DFT results

r2SCAN on r2SCAN+rVV10 geometries predicts that the reaction Si-H + CH3OH → Si-OCH3 + H2 of one molecule with one Si-H bond in a-SiN:H with 20 at.% H (Si44N62H26 model) (at one 1.47 Å bond picked for a low transition state, with the attacked Si bonded to 1 H and 3 N, and the leaving H to 1 Si) (remark: the same calculation in r2SCAN+rVV10 missed its lab check on reaction energies; the glass is a bond-switching model) has a ΔE_rxn (vs. free molecule + empty glass, by-product removed to the gas phase, negative = favourable) of -0.65 eV.

HSE06 gives Sn on Ga's site with added H near the interface of amorphous HfO2 on amorphous InGa3Zn2O8 (2.6 Å into the amorphous InGa3Zn2O8 from interface 1) (remark: one site in one model; includes a wider rearrangement of the stack; not checked against measurements) an Eb(H) referenced to H interstitial 4.9 Å inside a-InGa3Zn2O8, bound > 0, EF = EV of a-InGa3Zn2O8 of 0.38 eV and a binding energy relative to interstitial H 4.9 Å into amorphous InGa3Zn2O8, bound positive, Fermi level at the amorphous InGa3Zn2O8 conduction band edge of 0.38 eV.

r2SCAN+rVV10 predicts that adsorbed S atom on amorphous Al2O3 (7.2 OH/nm²) (coverage 0.90 per nm²) (remark: one small patch, and a learned potential made the glass; the surface is metastable, as it has a lower form; at best metastable, as a reacted form is lower in r2SCAN+rVV10) has a closest bonding distance of adsorbate S to surface O of 1.80 Å and a shortest H-bond distance r(H···S), surface O-H donor of 2.10 Å.

transition-state theory on HSE06-D3(BJ)//r2SCAN+rVV10 gives HfCl4 adsorbed on a full inhibitor layer of 3-hexyne (bound by hexyne + H* → C6H11*; 2.7 per nm²) on amorphous MoO3 with 4.1 OH/nm² (model of the native oxide on Mo) (1.46 nm² cell, gas at 10 Pa) (remark: not checked against measurements; one patch of a glass that a learned potential made; with estimated vibrations) a log10(equilibrium coverage) of the molecularly adsorbed species at 250 °C, as a fraction of sites and with reactions neglected of -4.6.

HSE06 on r2SCAN geometries predicts that an O atom (neighbours Zn at 1.98 Å (which has 4 O), Zn at 2.11 Å (3 O), In at 2.13 Å (6 O), In at 2.16 Å (5 O); 2.82 Å from the defect) at an O vacancy (charge 0; the missing O was bonded to 2 In and 1 Zn; nearest metals Zn at 1.7 Å, In at 1.8 Å, In at 2.3 Å, Ga at 3.2 Å and Ga at 3.2 Å) in amorphous InGaZnO4 quenched at 270 K/ps (remark: such values missed their lab check; a learned potential made the glass) has an oxygen-17 quadrupolar coupling C_Q of 3.28 MHz and an electric-field-gradient (EFG) asymmetry η of 0.77.

r2SCAN+rVV10 gives the reaction Si-C + NH3 → Si-NH2 + H-C of one molecule with one Si-C bond in amorphous Si36N22C28H54 (SiCN:H, [H] = 39 at.%) (at one 1.92 Å bond picked for a low transition state, with the attacked Si bonded to 2 N and 2 C, and the leaving C to 1 H and 3 Si at angles of 93°, 102° and 146° to the bond, with the molecule beside it, before it reacts) (remark: the glass is a bond-switching model) a net atomic charge on the attacked Si (Bader) of 2.87 e, a Bader charge of the leaving carbon of -2.10 e, a Bader charge on the N atom of the molecule of -1.19 e and a q_Bader(transferred H) of 0.40 e.

HSE06 (partly with r2SCAN force constants) + T-matrix and Boltzmann transport predicts that Ti on Mg's site in MgO in Fm-3m (charge +2, no free-carrier scattering) (remark: the same calculation in r2SCAN missed its lab check on dopants that give free carriers; the defect's scattering is probably a little low) has a threshold defect concentration (10% decrease in lattice thermal conductivity κ_lat, 300 K) of 4.4e+19 cm⁻³ and a threshold defect concentration (50% decrease in lattice thermal conductivity κ_lat, 300 K) of 8.7e+20 cm⁻³.

r²SCAN gives Al4Ca in I4/mmm (remark: not checked against measurements) a Ca-s fraction of the projected DOS at the Fermi energy of 4 %, a Ca-p fraction of the projected DOS at the Fermi energy of 1 %, a Ca d contribution to the projected density of states at the Fermi level of 8 %, an Al-s fraction of the projected DOS at the Fermi energy of 22 %, an Al-p fraction of the projected DOS at the Fermi energy of 62 % and an Al d contribution to the projected density of states at the Fermi level of 4 %.

binary-encounter-Bethe (BEB) theory on Hartree-Fock orbitals with an ωB97M-V threshold gives gaseous RuEt(CO) (name: carbonyl(ethyl)ruthenium) (remark: not checked against measurements; Hartree-Fock's electronic state may differ from DFT's) a peak total electron-impact ionisation cross-section of 14.5 Å² and an electron energy at the peak of the ionisation cross section of 78 eV.

r2SCAN+rVV10 gives adsorbed CO2 on bare Cu(111) (coverage 1.14 per nm², intact) (remark: this method missed its lab check) an E_ads (negative for stable adsorption) of -0.22 eV.

rev-vdW-DF2 on r2SCAN+rVV10 geometries predicts that single Ru atom on unsupported graphene with a six-carbon pore, one hexagon in size, whose 6 pore-edge atoms are substituted by N (remark: the same calculation in r2SCAN+rVV10 missed its lab check) has an Eb at the lowest-energy site, relative to the free atom (positive = bound) of 5.10 eV and an energy at the most stable site relative to an adatom on the pristine sheet of -3.27 eV.

r2SCAN+rVV10 gives NEt3 adsorbed on hydroxylated monoclinic ZrO2(-111), with 4.5 bridging OH per nm² (coverage 0.75 per nm², intact) (remark: not checked against measurements) an E_ads (negative for stable adsorption) of -0.97 eV.

HSE06 on r2SCAN geometries predicts that an O atom (bonded to 1 In, 1 Ga and 1 Zn; 3.27 Å from the defect) at interstitial H (charge -1; as a hydroxyl; nearest metals Zn at 2.5 Å, Ga at 2.5 Å, In at 2.7 Å, In at 2.8 Å and Ga at 3.0 Å) in a-InGaZnO (In:Ga:Zn = 3:2:1) (remark: such values missed their lab check; a learned potential made the glass; metals trap two of the electrons, and in HSE06 such forms are almost never as stable as charge +1) has an oxygen-17 quadrupolar coupling C_Q of 4.57 MHz.

r2SCAN with HSE06 band edges gives Pt_i in anatase TiO2 (in the growth that favours it most, with chemical potentials relative to the elements of 0 eV for Pt) (remark: a lower state may be missing; not checked against measurements) a formation energy (charge +3, Fermi level at VBM) of -3.82 eV and a formation energy (charge +2, Fermi level at VBM) of -2.59 eV.

LAK on r2SCAN geometries predicts that a Ga atom (bonded to 4 O; 2.82 Å from the defect) at interstitial H (charge -1; as H on metal; nearest metals Zn at 1.6 Å, Zn at 1.9 Å, Zn at 2.6 Å, Ga at 2.8 Å and Zn at 3.2 Å) in a-InGaZnO (In:Ga:Zn = 1:1:2) (remark: such values missed their lab check; a learned potential made the glass; usually not the lowest form at this charge) has a ⁷¹Ga quadrupolar coupling constant C_Q of 16.9 MHz.

DD-PBE0 predicts that N_O in amorphous In-Ga-Zn-O (In:Ga:Zn = 2:1:2) (at an O site originally bonded to Zn at 1.88 Å, Ga at 2.07 Å, In at 2.16 Å, In at 2.34 Å) (remark: a learned potential made the glass; not checked against measurements, and a related check on crystals missed; a single hole may be bound too weakly; one site in one model) has an effective correlation energy U_eff of -0.12 eV.

HSE06 on r2SCAN geometries predicts that an O atom (bonded to 2 Ga and 1 Zn; 3.02 Å from the defect) at an O vacancy (charge 0; the missing O was bonded to 2 Ga and 1 Zn; nearest metals Ga at 1.6 Å, Ga at 1.7 Å, Zn at 1.8 Å, Ga at 3.7 Å and Zn at 3.9 Å) in amorphous In-Ga-Zn oxide (In:Ga:Zn = 1:3:2) (remark: such values missed their lab check; a learned potential made the glass) has an oxygen-17 quadrupolar coupling C_Q of 5.31 MHz.

r2SCAN-D4//ωB97X-D3(BJ) gives the gas-phase dissociation ZnEtI → ZnI + C2H5 (remark: not checked against measurements) a 0 K bond dissociation energy of 2.59 eV.

DD-PBE0 on HSE06 geometries predicts that the As_Si–V_Si pair in diamond cubic Si (charge 0, spin 1/2, about Cs symmetry, nucleus: Si with 4 Si at 2.35 to 2.36 Å, 3.83 Å from the atom with the most spin, mean of 2 alike) (remark: the isotropic part lacks core polarization) has an isotropic hyperfine constant a(²⁹Si) of -26.5 MHz and an A_dip(²⁹Si) (A∥ = A_iso + 2A_dip) of -4.73 MHz.

r2SCAN+rVV10 predicts that adsorbed TiCl4 on bare Ni(100) (coverage 1.04 per nm², intact) has a total Bader charge summed over the adsorbate atoms, net of nuclear charge of -0.84 e, a work function shift upon adsorption of -0.40 eV and a magnitude of the net Hirshfeld spin moment on the adsorbate of 0.12 Bohr magnetons.

r2SCAN ΔSCF on r2SCAN+rVV10 geometries predicts that an O atom (in ClMoO2; bonded to Mo; one of 2 alike) of the adsorbed product of the step Si-H* + MoO2Cl2 → Si-MoO2Cl* + HCl on Si-face 4H-SiC(0001) with 1 ML of H in on-top sites (coverage 1.02 per nm²) (remark: not checked against measurements; the product may have lower forms; less sure, as electrons probably drifted into a level that the hole pulls down) has an O 1s core-level shift with respect to Mo-bound O in gaseous MoO2Cl2 of -2.13 eV and a final-state contribution to the O 1s core-level shift relative to O bonded to Mo in gas-phase MoO2Cl2 of -1.71 eV.

optB88-vdW//rev-vdW-DF2 predicts that the reaction Mo(CH2CHCH2)(CO)2* → Mo(CH2CHCH2)(CO)* + CO* on Mo(110) (remark: the same calculation in rev-vdW-DF2 missed its lab check) has an activation barrier relative to the adsorbed reactant of 0.21 eV.

ωB97M-V//r2SCAN+rVV10 predicts that the etch reaction HfF4(s) + 2 Hhfac(g) → HfF2(hfac)2(g) + 2 HF(g) of bulk HfF4 in C2/c (remark: only r2SCAN+rVV10 has a lab check's verdict) has an overall reaction energy, normalized per atom removed of 2.14 eV.

ωB97M-V//ωB97X-D3(BJ) gives the gas-phase ion-pair formation e⁻ + SnF(NH2)2 → SnF(NH2)⁺ + NH2⁻ + e⁻ (remark: not checked against measurements) an Eth (thermochemical, 0 K) of 9.51 eV.

B2GP-PLYP-D3(BJ)//ωB97X-D3(BJ) gives gas-phase TaHF2 fragmenting into TaHF and atomic fluorine (remark: not checked against measurements; a ground state's spin is unsure) a 0 K bond dissociation energy of 6.97 eV.

LAK on r2SCAN geometries gives a Ga atom (bonded to 5 O; 3.88 Å from the defect) at an O vacancy holding two H (charge 0; as two H on metals; the missing O was bonded to 1 In and 2 Ga; nearest metals Ga at 1.9 Å, Ga at 2.0 Å, In at 2.3 Å, In at 3.2 Å and Ga at 3.2 Å) in non-crystalline In-Ga oxide of metal composition In:Ga = 3:1 (remark: such values missed their lab check; a learned potential made the glass) a ⁷¹Ga quadrupolar coupling constant C_Q of 7.4 MHz.

r2SCAN+rVV10 predicts that the reaction Si-O + HBr → Si-Br + H-O of one molecule with one Si-O bond in Si32C16O48H32 supercell representing OSG (SiCOH) with one CH2 bridge per three oxygen bridges (at one 1.63 Å bond picked for a low transition state, with the attacked Si bonded to 3 O and 1 C, and the leaving O to 2 Si at an angle of 130° to the bond, with the molecule beside it, before it reacts) (remark: the glass is a bond-switching model) has a net atomic charge on the attacked Si (Bader) of 3.15 e, a Bader charge of the leaving oxygen of -1.63 e, a Bader charge on the Br atom of the molecule of -0.20 e and a q_Bader(transferred H) of 0.21 e.

HSE06 on r2SCAN+rVV10 geometries predicts that ZrO2 (polar orthorhombic Pca2₁) doped with Sr on 3.12% of the cation sublattice and charge-balanced by vacancies on 1.56% of O sites (clamped to the polar phase's (001) plane at -3% biaxial strain, in its own lowest orientation, one quasi-random Zr31SrO63 cell) (remark: not checked against measurements) has a ΔE_HOMO relative to the polar Pca2_1 film, aligned at the anions of -0.10 eV and a lowest unoccupied level relative to that of the polar Pca21 film, aligned at the anions of -0.12 eV.

HSE06 predicts that the F_N–V_Ga pair in wurtzite GaN (charge +1, spin 1, about Cs symmetry, nucleus: Ga with 4 N at 1.87 to 1.98 Å, 4.68 Å from the atom with the most spin) (remark: the ground state is unsure) has a ⁶⁹Ga quadrupolar coupling constant CQ of -25.5 MHz, an EFG asymmetry (Vxx − Vyy)/Vzz of 0.19, a net unpaired spin inside the atomic Voronoi polyhedron of 0.001 electrons, a spin-up minus spin-down s occupation in the atom's PAW sphere of -0.001 electrons and a Nd↑ − Nd↓ in the atom's PAW sphere of 0.002 electrons.

a collision-limit estimate on ωB97M(2)//PBE0-D3(BJ) with Lindemann falloff predicts that the gas-phase reaction CH3CH2CCH → CH2CCH + CH3 (remark: not checked against measurements) has a decadic logarithm of the maximum rate coefficient in s⁻¹ at 300 °C in 100 Pa of N2 of -12.3.

ωB97X-D3(BJ) predicts that gaseous MoCl5(OMe2) (name: pentachloro(dimethyl ether)molybdenum) has a min. Mo-Cl distance (centre to ligand) of 2.217 Å, a largest Mo–Cl separation between centre and ligand of 2.300 Å, a Mo–O interatomic distance of 2.271 Å, a narrowest Cl–Mo–Cl angle of 89 degrees, a largest angle subtended at Mo by two Cl atoms of 178 degrees and a smallest angle subtended at molybdenum by its chlorine and oxygen neighbours of 80 degrees.

r2SCAN+rVV10 predicts that HfO2 in the tetragonal P42/nmc structure with Lu replacing 18.8% of the cations, charge-balanced by vacancies on 4.69% of the O sites (stress-free, one quasi-random Hf26Lu6O61 cell) (remark: the tetragonal cell is distorted, and is tetragonal only on average; nearer to cubic than to tetragonal) has a mean qB(Lu) of 2.23 e, a mean qB(Hf) of 2.73 e and a mean qB(O) of -1.38 e.